DFT results

crystal	symmetry	case	method	remark	result
densified glassy SiO₂ with a single Na interstitial	-	charge state +1, ground-state site in each structural model, averaged over models	r²SCAN	this method missed its lab check; the glass is a bond-switching model	shortest interatomic distance from Na 2.40 Å
an extra Na atom in amorphous SiOₓ with x = 1.5	-	charge +1, mean over cells' lowest sites	r²SCAN	this method missed its lab check; the glass is a bond-switching model	shortest interatomic distance from Na 2.46 Å
low-density amorphous SiO₂ with a single Na interstitial	-	charge state 0, ground-state site in each structural model, averaged over models	r²SCAN	this method missed its lab check; the glass is a bond-switching model; charge or spin leaves the guest in some cells	shortest interatomic distance from Na 2.45 Å
hexagonal SiC	No. 186	interstitial sodium at the basal 30° Shockley partial with an carbon core, 4H polytype, Burgers vector 1/3⟨1-100⟩, line along ⟨11-20⟩, glide plane (0001), core structure: glide set, with its core atoms paired along the line, one defect per 12.3 Å of line	r²SCAN	-	nearest-neighbor distance of Na in bulk, q = +1 2.09 Å; net charge on the sodium atom from Löwdin population analysis, for the bulk defect with total charge +1 0.82 e
Na interstitial in a-Zn₂SiO₄	-	charge state +1, ground-state site in each structural model, averaged over models	r²SCAN	this method missed its lab check; a learned potential made the glass	shortest interatomic distance from Na 2.23 Å
interstitial Na in borosilicate glass at 4 B : 15 Si	-	charge state +1, ground-state site in each structural model, averaged over models	r²SCAN	this method missed its lab check; the glass is a bond-switching model	shortest interatomic distance from Na 2.46 Å
Na interstitial in a-Na₂Si₂O₅	-	charge state +1, ground-state site in each structural model, averaged over models	r²SCAN	this method missed its lab check; a learned potential made the glass	shortest interatomic distance from Na 2.33 Å
an extra Na atom in hydrogenated amorphous silicon carbide (SiC:H) with 42% H	-	charge +1, mean over cells' lowest sites	r²SCAN	this method missed its lab check; the glass is a bond-switching model	shortest interatomic distance from Na 2.17 Å